Simulation summary

According to GFN1-xTB (tight binding), AlInP2 in R3m (-1.2% uniaxial strain along [11-20]) has an energy relative to the unstrained structure of 0.803 meV atom⁻¹ and a uniaxial normal stress (compression negative) of -0.950 GPa.

According to GFN1-xTB (tight binding), Al5AsP4 in Imm2 (-3% uniaxial strain along [100]) has an energy relative to the unstrained structure of 6.333 meV atom⁻¹ and a uniaxial normal stress (compression negative) of -3.225 GPa.

According to PET-OMAD-S (machine-learned potential), Mg2O5Zn3 in Imm2 (-2.25% biaxial strain in the (001) plane) has an energy relative to the unstrained structure of 4.193 meV atom⁻¹ and a mean in-plane stress σ_∥ (positive = tensile) of -2.558 GPa.

At the PET-OMat-S (machine-learned potential) level, beta-Ga2O3 in C2/m (+4.5% uniaxial strain along [100]) shows an energy relative to the unstrained structure of 9.309 meV atom⁻¹ and a uniaxial normal stress (compression negative) of 5.998 GPa.

According to SevenNet-0 (machine-learned potential), GePd2Si in Pmn21 (+0.75% uniaxial strain along [001]) has an energy relative to the unstrained structure of 0.175 meV atom⁻¹ and a uniaxial normal stress (compression negative) of 0.482 GPa.

According to Stillinger-Weber (force field), CdSSeZn in P3m1 (-1.5% biaxial strain in the (0001) plane) has an energy relative to the unstrained structure of 4.469 meV atom⁻¹ and a mean in-plane stress σ_∥ (positive = tensile) of -2.041 GPa.

At the PET-MAD-S 1.6 (machine-learned potential) level, Hf2N5Ti3 in I4/mmm (+1.5% uniaxial strain along [100]) shows an energy relative to the unstrained structure of 2.316 meV atom⁻¹ and a uniaxial normal stress (compression negative) of 4.667 GPa.

At the PET-OMat-S (machine-learned potential) level, rutile stannic oxide (-1% uniaxial strain along [001]) shows an energy relative to the unstrained structure of 1.129 meV atom⁻¹ and a uniaxial normal stress (compression negative) of -2.899 GPa.

According to PET-MAD-S 1.6 (machine-learned potential), Nb3O8Ta in C222 (+2.25% shear strain between [100] and [001]) has an energy relative to the unstrained structure of 4.016 meV atom⁻¹ and a shear stress of 4.590 GPa.

According to Tersoff (force field), GeSi2 in P-3m1 (+2.4% uniaxial strain along [1-100]) has an energy relative to the unstrained structure of 5.316 meV atom⁻¹ and a uniaxial normal stress (compression negative) of 3.417 GPa.

At the revPBE+D3(BJ) level, CaSi2Tl2 in P4mm (+1% biaxial strain in the (110) plane, other dimensions held) shows an energy relative to the unstrained structure of 1.517 meV atom⁻¹ and a mean in-plane stress σ_∥ (positive = tensile) of 0.745 GPa.

At the PET-MAD-S 1.6 (machine-learned potential) level, Mo2N5W3 in P-6m2 (+0.8% uniaxial strain along [11-20]) shows an energy relative to the unstrained structure of 0.677 meV atom⁻¹ and a uniaxial normal stress (compression negative) of 2.855 GPa.